Calculated properties

Q: What does r²SCAN+D3(BJ) give for MoTiV2S8 (Pmm2, orthorhombic)?
A: The unit cell dimension a is 3.202 Å, the b-axis lattice constant is 11.95 Å and the lattice constant c is 5.583 Å.

Task: estimate the r²SCAN result for Te_P (site 2 of 2) in Ga3PAs2 (P3m1, trigonal) (25% Te).
Answer: unit cell dimension a 3.987 Å, lattice constant c 19.88 Å, average of the 4 shortest interatomic distances from the doping site 2.720 Å and change in average atomic volume 4.234 %